Calculated properties

- PbMgF4 in Cmc21: r2SCAN + SOC valence-band spin splitting 1 meV, SOC-induced conduction-band spin splitting 0.00 meV
- PtGeSeS2 in C2/m: r2SCAN + SOC valence-band spin splitting 0.00 meV, valence-band spin-splitting coefficient α 0.00 eV Å, SOC-induced conduction-band spin splitting 0.00 meV, conduction-band spin-splitting coefficient α 0.00 eV Å
- BiIn3Se6 in P21/m: r2SCAN + SOC valence-band spin splitting 0.00 meV, valence-band spin-splitting coefficient α 0.00 eV Å, SOC-induced conduction-band spin splitting 0.00 meV, conduction-band spin-splitting coefficient α 0.00 eV Å
- Ca3Al2N4 in C2/c: r2SCAN + SOC valence-band spin splitting 0.00 meV, valence-band spin-splitting coefficient α 0.00 eV Å, SOC-induced conduction-band spin splitting 0.00 meV, conduction-band spin-splitting coefficient α 0.00 eV Å
- Sc(HCO2)3 in R-3c: r2SCAN + SOC valence-band spin splitting 0.00 meV, valence-band spin-splitting coefficient α 0.00 eV Å, SOC-induced conduction-band spin splitting 0.00 meV, conduction-band spin-splitting coefficient α 0.00 eV Å
- K5IBr4 in I4/mmm: r2SCAN + SOC valence-band spin splitting 0.00 meV, valence-band spin-splitting coefficient α 0.00 eV Å, SOC-induced conduction-band spin splitting 0.00 meV, conduction-band spin-splitting coefficient α 0.00 eV Å
- C2H2O4·2H2O in P21/c: r2SCAN + SOC valence-band spin splitting 0.00 meV, valence-band spin-splitting coefficient α 0.00 eV Å, SOC-induced conduction-band spin splitting 0.00 meV, conduction-band spin-splitting coefficient α 0.00 eV Å
- Y2(CN2)NCl in Cmmm: r2SCAN + SOC valence-band spin splitting 0.00 meV, valence-band spin-splitting coefficient α 0.00 eV Å, SOC-induced conduction-band spin splitting 0.00 meV, conduction-band spin-splitting coefficient α 0.00 eV Å
- CaTiTeO6 in P312: r2SCAN + SOC valence-band spin splitting 0.00 meV, SOC-induced conduction-band spin splitting 0.00 meV
- CaPO3F·2H2O in P-1: r2SCAN + SOC valence-band spin splitting 0.00 meV, valence-band spin-splitting coefficient α 0.00 eV Å, SOC-induced conduction-band spin splitting 0.00 meV, conduction-band spin-splitting coefficient α 0.00 eV Å
- LaAcO2Te in I4mm: r2SCAN + SOC valence-band spin splitting 0.00 meV, SOC-induced conduction-band spin splitting 0.00 meV, conduction-band spin-splitting coefficient α 0.07 eV Å
- Rb2Hf3OF12 in R-3m: r2SCAN + SOC valence-band spin splitting 0.00 meV, valence-band spin-splitting coefficient α 0.00 eV Å, SOC-induced conduction-band spin splitting 0.00 meV, conduction-band spin-splitting coefficient α 0.00 eV Å
- CdAs2 in P21/c: r2SCAN + SOC valence-band spin splitting 0.00 meV, valence-band spin-splitting coefficient α 0.00 eV Å, SOC-induced conduction-band spin splitting 0.00 meV, conduction-band spin-splitting coefficient α 0.00 eV Å
- YAc(AsO4)2 in I-4: r2SCAN + SOC valence-band spin splitting 0.00 meV, SOC-induced conduction-band spin splitting 0.00 meV
- Ag2SnF6 in P42/mnm: r2SCAN + SOC valence-band spin splitting 0.00 meV, valence-band spin-splitting coefficient α 0.00 eV Å, SOC-induced conduction-band spin splitting 0.00 meV, conduction-band spin-splitting coefficient α 0.00 eV Å
- C10H5Ag2N3O4 in Cc: r2SCAN + SOC valence-band spin splitting 2 meV, SOC-induced conduction-band spin splitting 0.00 meV
- α-CaSiO3 in C2/c: r2SCAN + SOC valence-band spin splitting 0.00 meV, valence-band spin-splitting coefficient α 0.00 eV Å, SOC-induced conduction-band spin splitting 0.00 meV, conduction-band spin-splitting coefficient α 0.00 eV Å
- ordered LiSr0.5Ca0.5Cl3 in R3: r2SCAN + SOC valence-band spin splitting 0.00 meV, SOC-induced conduction-band spin splitting 0.00 meV
- CsPbNpO6 in Imma: r2SCAN + SOC valence-band spin splitting 0.00 meV, valence-band spin-splitting coefficient α 0.00 eV Å, SOC-induced conduction-band spin splitting 0.00 meV, conduction-band spin-splitting coefficient α 0.00 eV Å
- BaGa2(P2O7)2 in P-1: r2SCAN + SOC valence-band spin splitting 0.00 meV, valence-band spin-splitting coefficient α 0.00 eV Å, SOC-induced conduction-band spin splitting 0.00 meV, conduction-band spin-splitting coefficient α 0.00 eV Å
- ordered Cs0.25Rb0.75I in Pm-3m: r2SCAN + SOC valence-band spin splitting 0.00 meV, valence-band spin-splitting coefficient α 0.00 eV Å, SOC-induced conduction-band spin splitting 0.00 meV, conduction-band spin-splitting coefficient α 0.00 eV Å
- Cs2NpNb3O12 in R-3m: r2SCAN + SOC valence-band spin splitting 0.00 meV, valence-band spin-splitting coefficient α 0.00 eV Å, SOC-induced conduction-band spin splitting 0.00 meV, conduction-band spin-splitting coefficient α 0.00 eV Å
- C5H14AsF3O2P2 in P-1: r2SCAN + SOC valence-band spin splitting 0.00 meV, valence-band spin-splitting coefficient α 0.00 eV Å, SOC-induced conduction-band spin splitting 0.00 meV, conduction-band spin-splitting coefficient α 0.00 eV Å
- SnSbBS4 in P21: r2SCAN + SOC valence-band spin splitting 5 meV, SOC-induced conduction-band spin splitting 23 meV